Computed values

tetragonal ZnRu2V (P4/mmm), at 4 GPa
functional: HSE06 hybrid DFT
calculated electronic band gap: 0.0 eV

monoclinic SnKH (P21/m)
functional: HISS+SOC
CBM effective mass: 0.17 mₑ

rhombohedral In4HgAs4S (R3m)
functional: HSE06 hybrid DFT
calculated electronic band gap: 0.3 eV

cubic GaNiFeMn (F-43m), at 5 GPa
functional: r2SCAN meta-GGA
mean atomic volume: 11 Å³/atom

rhombohedral InCaSeS (R3m)
functional: HSE06 hybrid DFT
E_f: -1.2 eV/atom

Sc3Pt2 (P-3m1)
functional: AM05
remark: without LO-TO splitting
ω_max(Γ): 252 1/cm

orthorhombic NiYB2 (Amm2), at 2 GPa
functional: GGA-PBEsol
remark: without LO-TO splitting
ω_max(Γ): 1020 1/cm

Nb3AlC (Pm-3m)
functional: GGA-PBEsol
E_f: -0.2 eV/atom

orthorhombic Zn2CdMgO4 (Cmmm)
functional: N12
lowest optical phonon frequency at Γ (imaginary shown as negative): -51.43 1/cm
ε∞ (isotropic average): 4.769
mean long-wavelength refractive index: 2.184

monoclinic AlGa3NSb2As (Pm)
functional: optB88-vdW
DOS within ~0.4 eV of EF: 0.124 states/eV per atom

rhombohedral AlMgPSe (R3m)
functional: r2SCAN meta-GGA
CBM effective mass: 0.38 mₑ

In4AsPBi2 (I-4), +0.75% biaxial strain in the (001) plane
functional: HSE06 hybrid DFT
mean atomic volume: 32 Å³/atom

monoclinic Y2TeSeF2 (C2/m)
functional: GGA-PBEsol
remark: doubtful
CBM effective mass: 0.45 mₑ

hexagonal strontium selenide (P63/mmc)
functional: HSE06 hybrid DFT
calculated smallest direct gap: 3.454 eV
measured: SrSe (NaCl type, Fm-3m): smallest direct gap = 4.47 eV (single crystal, 2 K, direct gap at X point)

trigonal ordered NbS0.75Se1.25 (P3m1)
functional: rVV10
remark: without LO-TO splitting
ω_max(Γ): 347 1/cm

orthorhombic yttrium orthoaluminate (Imma), -3% uniaxial strain along [100]
functional: r2SCAN+D3(BJ)
calculated smallest direct gap: 4.959 eV

tetragonal SnAl3Co4 (P4/mmm)
functional: r2SCAN meta-GGA
lowest optical phonon frequency at Γ (imaginary shown as negative): 91.42 1/cm

rhombohedral Ag3Ni2 (R-3m), on the lattice of Pt2Ag3
functional: r2SCAN meta-GGA
mean nearest-neighbour (NN) spacing: 2.803 Å
mean Ni-site bond distance (CN = 12): 2.806 Å

AlPS2Se2 (P1)
functional: r2SCAN meta-GGA
calculated smallest direct gap: 2.437 eV

monoclinic RbCsSb2F8 (C2)
functional: GGA-PBEsol
remark: without LO-TO splitting
ω_max(Γ): 545 1/cm

monoclinic Al2GaScN4 (P2/m)
functional: SCAN0
calculated electronic band gap: 4.0 eV

monoclinic ordered SnS1.25Se0.75 (Pm)
functional: OFR2
remark: doubtful
CBM effective mass: 0.40 mₑ

monoclinic ordered Ba0.125Sr0.875Pb2 (Pm)
functional: PET-OMat-S (machine-learned potential)
G_Hill: 9.19 GPa
aggregate Young's modulus Y (VRH): 24.76 GPa
Hill-averaged Poisson ratio: 0.347
polycrystalline longitudinal sound velocity: 2.206 km s⁻¹
transverse wave speed cT in a polycrystalline solid: 1.067 km s⁻¹
Debye temperature from elastic wave velocities: 109.3 K

tetragonal AgIrHf2 (P4/mmm)
functional: HSE06 hybrid DFT
mean atomic volume: 18 Å³/atom